DFT results

ωB97M-V without VV10//ωB97X-D3(BJ) gives gaseous WO (name: tungsten monoxide) (remark: not checked against measurements; a ground state's spin is unsure) a mean static electronic polarizability of 9.79 Å³.
DFT (r2SCAN) gives tetragonal Cr5B3 (space group I4/mcm, #140) (at the r2SCAN equilibrium geometry) a ballistic conductance per area (across the (001) plane) of 0.983 ×10¹⁵ S/m², a ballistic conductance per area (across the (100) plane) of 0.913 ×10¹⁵ S/m², a ballistic conductance per area (across the (110) plane) of 0.909 ×10¹⁵ S/m², a ballistic conductance per area (across the (101) plane) of 0.948 ×10¹⁵ S/m² and a ballistic conductance per area (across the (111) plane) of 0.939 ×10¹⁵ S/m².
HSE06 on r²SCAN+rVV10 geometries predicts that polar orthorhombic (Pca21) Hf0.5Zr0.5O2 with Fe on 6.25% of the cation sites and compensating vacancies on 1.56% of the O sites (stress-free, one quasi-random Hf15Zr15Fe2O63 cell, uniform polarization reversal with oxygen crossing the cation planes, through Pbcm) has a calculated band gap (at the transition state) of 3.70 eV.
r²SCAN+rVV10 gives the reaction O-SiMe3* + OH → O-SiMe2(CH2)* + H2O (hydrogen abstraction by a radical; following O-H* + SiMe3(NMe2) → O-SiMe3* + HNMe2; the grafted Si is bonded to one O of the surface) on α-cristobalite SiO2(101) with 4.9 single silanols per nm² (1.63 nm² cell) a zero-point correction to the reaction energy (from the separated reactants to the separated products) of -0.01 eV.
RPBE//rev-vdW-DF2 predicts that the reaction of adsorbed CH3CH2OH with adsorbed F to give adsorbed CH3CH2O and adsorbed HF on Mo(110) pre-covered with 10.7 F atoms per nm² (periodic surface cell of 1.12 square nanometres) (remark: the layer rearranges into a higher form than its reference, and a lower one may exist; the layer has a lower arrangement that the search missed) has an activation barrier from the separately adsorbed reactants of 0.95 eV.
B3LYP-D4/C-PCM predicts that the fourth transition state in the aqueous cleavage of the Si-N bond of Si(CH3)(NH2)2-NHSiH3 (a cluster model of SiCN) by water (helped by H3PO4) (3 further explicit waters, etchant at 1 mol/L, associative path; at this point: Si-N breaks) has a Si-N distance (bond to the leaving group) of 2.835 Å and a magnitude of the imaginary frequency of 52 cm-1.
DD-PBE0 on HSE06 geometries predicts that interstitial Si in zincblende SiGe (space group F-43m, #216) (an ordered alloy, charge +1, spin 1/2, about C1 symmetry, nucleus: Si with 4 Ge at 2.38 to 2.40 Å, 3.47 Å from the atom with the most spin) (remark: this charge is never the stable one; sensitive to the k-mesh) has a net spin on the atom (in its Voronoi cell) of 0.019 electrons.
r²SCAN molecular dynamics predicts that one impact of a neutral 15 eV Ar atom on fluorinated monoclinic HfO2(-111), with 18.3 F per nm² (incident along the normal, aimed at a point 0.1 Å from the highest Hf atom, on a line that passes 0.54 Å from F 1.8 Å above the top and 0.10 Å from Hf at the top, slab at 0 K, depths below the host's highest atom, negative above it) (remark: one trajectory, not a mean) has a distance from the projectile to its nearest atom (at 1.3 fs) of 3.24 Å, a distance from the projectile to its nearest atom (at 8.9 fs) of 2.60 Å, a distance from the projectile to its nearest atom (at 16.7 fs) of 2.00 Å, a distance from the projectile to its nearest atom (at 23.8 fs) of 1.71 Å, a distance from the projectile to its nearest atom (at 28 fs) of 1.78 Å and a distance from the projectile to its nearest atom (at 44.1 fs) of 2.56 Å.
HSE06-D3//r²SCAN+rVV10 gives MoO2Cl2 on clean amorphous InGaZnO4 (coverage 0.86 × 10¹⁴ cm⁻², molecular state) (remark: not checked against measurements; partly dissociated, with a bond stretched by over 18%; one small patch, and a learned potential made the glass; at best metastable, as a reacted form is lower in r2SCAN+rVV10) an adsorption energy (negative if bound) of -2.96 eV.
RPBE//r²SCAN+rVV10 predicts that the etch step *Ni + *Cl → NiCl(g) (the Ni is an adatom, and takes Cl from the terrace) on (110) NiAl with 1.1 Cl nm⁻² on its terrace (in-plane supercell area: 0.92 nm2) (remark: not checked against measurements; another form of the site takes a further ligand with no barrier; the open-shell product is less sure) has an overall barrier (largest rise from any state to a later one, desorption included) of 2.75 eV.
B2GP-PLYP-D3(BJ)//ωB97X-D3(BJ) gives gaseous HfCl2Br2 (name: dibromodichlorohafnium) (remark: not checked against measurements) a vertical ionization energy of 10.94 eV, an adiabatic ionization energy of 10.55 eV, a vertical electron affinity of 0.58 eV, an adiabatic electron affinity of 1.14 eV and an anion vertical detachment energy of 2.15 eV.
DFT-PBEsol predicts that Co at the coincidence interface of Cu(111) with bcc Ta(110) (one solute atom per 0.78 nm², matched at 14:10 surface cells, rotated by 10.2°, Ta strained by 3.1% and -2.7%) (remark: the same calculation in r2SCAN missed its lab check; an idealized interface, with no sites tried inside the Ta; the conductor would break within itself first) has a Rice-Wang change in the work of separation per solute atom (negative if embrittling) (solute on the Ta fracture surface) of 0.19 eV.
DFT (r2SCAN) predicts that S on the O site in bixbyite indium oxide (space group Ia-3, #206) (μ_tot(q = +4) = 0 μB, μ_tot(q = +3) = 1 μB, q = +4 in a metastable atomic configuration) (remark: the same atoms are lower as another defect; one charge is never the lowest (negative U); one charge would lose its carrier to a band) has a mass-weighted displacement ΔQ between the charge states (+4/+3) of 7.98 amu^½ Å and a largest displacement of an atom between the charge states (+4/+3) of 0.84 Å.
rev-vdW-DF2 gives Ru(PhEt)(chd) adsorbed on Ru(10-15) (PhEt: ethylbenzene, chd: 1,3-cyclohexadiene) (remark: a bond is so stretched that an adsorbate may be little more than its pieces; some starts fell apart, so it may be short-lived) a zero-point energy change on adsorption of -0.17 eV, a net Bader charge on the adsorbate of -0.68 e, a work function change on adsorption (one adsorbate per 1.69 nm²) of -0.96 eV and a highest harmonic wavenumber of the adsorbate of 3092 cm-1.
scalar-relativistic ωB97M-V gives an isolated pair of neutral N and Y atoms (lowest electronic state found, relative to the separate atoms) (remark: not checked against measurements) an interaction energy (0.15 Å apart) of 9087.0 eV, an interaction energy (0.2 Å apart) of 5304.7 eV, an interaction energy (0.25 Å apart) of 3428.6 eV, an interaction energy (0.3 Å apart) of 2276.1 eV, an interaction energy (0.35 Å apart) of 1555.0 eV and an interaction energy (0.4 Å apart) of 1094.9 eV.
ωB97M-V//ωB97X-D3(BJ) gives the gas-phase dissociation ZnH(NH2)⁺ → Zn(NH2)⁺ + H (remark: not checked against measurements) a dissociation energy at 0 K of 2.53 eV.
harmonic transition-state theory on rev-vdW-DF2 gives the reaction NiCp(NO)* → Ni(NO)* + (Cp)* on Ni/Si-terminated NiSi(111) (remark: this method missed its lab check on barriers; DFT didn't follow the whole path) a log10 of the forward rate constant in s⁻¹ (200 °C) of 0.8, a log10 of the forward rate constant in s⁻¹ (300 °C) of 2.9, a log10 of the forward rate constant in s⁻¹ (400 °C) of 4.3, a log10 of the backward rate constant in s⁻¹ (300 °C, per site at unit coverages) of -1.8 and a log10 of the reaction probability per collision from the gas (300 °C) of 0.0.
RPBE gives cubic Li2AuIn (space group F-43m, #216) (remark: not checked against measurements; the phonons aren't converged) an electron-phonon coupling constant λ of 0.547, a transport electron-phonon coupling constant λ_tr of 0.546 and a logarithmic average phonon energy ω_log of 7.65 meV.
DFT-PBEsol predicts that a kink in the step along [010] on the (100) surface of TiN (space group Fm-3m) (unreconstructed, from the vicinal (21 -1 5) surface with kinks 10.5 Å apart and terraces 8.8 Å wide, the sort of kink that has 0.5 more N atoms than the crystal and its terraces would have) (remark: not checked against measurements) has a kink formation energy (chemical potentials midway between the pure elements' limits) of 375 meV.
ωB97M-V//r²SCAN+rVV10 gives the reaction O-H* + AlEt3 → O-AlEt2* + C2H6 (first ligand exchange) on (0001)-oriented α-Al2O3 with a hydroxylated surface, 15.3 bridge-bonded OH per nm² (1.37 nm² simulation cell) (remark: r2SCAN+rVV10 missed its lab check on barriers; a higher saddle may lie on the way) an activation barrier (from the adsorbed state) of 0.79 eV, a transition-state energy (relative to the separated reactants) of -1.06 eV and a reverse barrier (from the adsorbed products) of 1.63 eV.
LAK on r²SCAN geometries gives SiGe (F-43m) at a substitutional N doping level of 3.7×10²⁰ cm⁻³ (Ge-site dopant fraction x = 1.56%) (periodically doped ordered alloy, neutral dopants in the 3m-symmetric configuration, cell held at the pristine r2SCAN size and shape, no spin-orbit interaction) (remark: not checked against measurements) a shift of the valence band edge on doping (aligned at the host's cores) of -0.017 eV, a spectral weight kept by the valence band edge of 94 %, a share of the valence band edge on N of 0.8 % and a spin splitting of the valence band edge (minority minus majority) of -0.008 eV.
DFT (LDA) predicts that La-doped monoclinic Hf0.5Zr0.5O2 (P21/c) with 6.25% of cation sites doped, charge-compensating O vacancies on 1.56% of O sites and uncompensated O vacancies on a further 1.56% (zero pressure, one Hf15Zr15La2O62 SQS) (remark: not checked against measurements) has a shortest edge of the pseudocubic cell of 5.075 Å, a middle edge of the pseudocubic cell of 5.192 Å and a longest edge of the pseudocubic cell of 5.232 Å.
r²SCAN + spin-orbit coupling predicts that YNb6Sn6 (space group P6/mmm) (r2SCAN structure) has a mean Fermi velocity of 4.91 ×10⁵ m/s.
optB88-vdW//rev-vdW-DF2 predicts that HCl on Ni-terminated δ-Ni2Si(100), axes b < a < c (remark: the same calculation in rev-vdW-DF2 missed its lab check on binding energies; some starts fell apart, so it may be short-lived) has a harmonic free energy of adsorption at 10 Pa (200 °C) of 0.51 eV, a harmonic free energy of adsorption at 10 Pa (300 °C) of 0.70 eV and a harmonic free energy of adsorption at 10 Pa (400 °C) of 0.89 eV.